{"formula": "Ca₂Pd₃PtAs₄", "sg": "P-4m2", "xc": "r2SCAN", "mean atoms-in-molecules (AIM) basin volume for Ca [Å³]": 14.1, "mean atoms-in-molecules (AIM) basin volume for Pd [Å³]": 19.9, "mean atoms-in-molecules (AIM) basin volume for Pt [Å³]": 22.8, "mean atoms-in-molecules (AIM) basin volume for As [Å³]": 20.2}
{"formula": "YAuO₃", "sg": "Pbcm", "xc": "r2SCAN shifted to the HSE06 gap", "direct absorption edge (α = 1 μm⁻¹) [eV]": 3.86, "calculated energy difference ΔE (absorption onset minus band gap) [eV]": 0.09, "direct absorption edge (α = 10 μm⁻¹) [eV]": 4.26, "direct absorption coefficient at 589 nm [per μm]": 0.00, "photovoltaic efficiency limit of a 0.5 μm film from direct optical transitions [%]": 0.2}
{"formula": "Ta5CrRu4", "sg": "P4/mmm", "xc": "r2SCAN", "reflectance (λ = 450 nm) [%]": 56, "reflectance (λ = 550 nm) [%]": 56, "reflectance (λ = 633 nm) [%]": 54, "reflectance (λ = 650 nm) [%]": 54}
{"formula": "MgMn2O(PO4)2", "sg": "Pnma", "xc": "r2SCAN+U", "magnetic moment [Bohr magnetons per atom]": 0.57}